| Compound | Symmetry | Case | Theory | Remark | Work function φ [eV] | measured |
|---|---|---|---|---|---|---|
| Mn<sub>2</sub>P<sub>2</sub>S<sub>3</sub>Te<sub>3</sub> | Cm | nanosheet, 1L | DFT (PBE) | doubtful | 5.08 | - |
| (11-20) Ti<sub>2</sub>AlN MAX phase surface | - | t<sub>film</sub> = 7.4 Å | DFT (PBE) | - | 2.89 | - |
| TaNb<sub>2</sub>N<sub>3</sub> | - | (10-10) thin film, thickness ≈ 7 Å, indexed as {11-20} in the underlying hexagonal cell, P substituted for the outermost N | r2SCAN meta-GGA | - | 4.21 | - |
| (110) fluorite-type CoSi<sub>2</sub> surface | Fm-3m | t<sub>film</sub> = 7.5 Å | rev-vdW-DF2 | - | 5.16 | CoSi2 (Fm-3m): work function 4.4 eV |
| PdNiGe2 | Pmn21 | (100) surface, 5.3 Å film | DFT (PBE) | - | 4.34 | - |
| WPBr | R3m | nanosheet, 2-layer | DFT-LDA | doubtful | 5.81 | - |
| (11-20) HfNbCN surface | R3m | t<sub>film</sub> = 9.6 Å | DFT (PBE) | - | 3.36 | - |
| (100) Ni<sub>2</sub>GeSi surface | P2<sub>1</sub> | t<sub>film</sub> = 4.6 Å | DFT (PBEsol) | - | 4.65 | - |
| (10-10) CsC<sub>8</sub> surface | P6/mmm | t<sub>film</sub> = 8.6 Å | DFT (PBEsol) | - | 2.90 | - |
| (001) FeSi-type RuSi surface | P2<sub>1</sub>3 | t<sub>film</sub> = 11.8 Å | DFT (PBE) | - | 4.65 | - |
| Hf4PtCd | C2/m | (100) surface, 11.3 Å film | DFT-LDA | - | 4.34 | - |
| (10-10) TiCrSb<sub>2</sub> surface | P-3m1 | t<sub>film</sub> = 14.0 Å | PW91 | - | 4.59 | - |
| (11-20) CdSiAs<sub>2</sub> surface | R3m | t<sub>film</sub> = 6.2 Å | DFT (PBE) | - | 5.05 | - |
| Ti3WCN | Imm2 | (0 1 0)-oriented surface, film 4.3 angstroms in thickness | r2SCAN+SOC | - | 3.51 | - |
| Mo2S2SeTe | - | As substituting for Se in a sheet, 25% As | DFT (PBE) | doubtful | 4.86 | - |
| AuGa | - | (001) film, about 9 Å thick, with La for the outermost Ga | r2SCAN meta-GGA | - | 3.57 | - |